{"formula": "Mg3Cd3La8Ge2", "sg": "I4/mmm", "xc": "HSE", "remark": "doubtful: it includes the strain energy of another functional's geometry", "energy of mixing from Mg3La4Ge and Cd3La4Ge in the P4/mmm structure [meV/atom]": 3.074}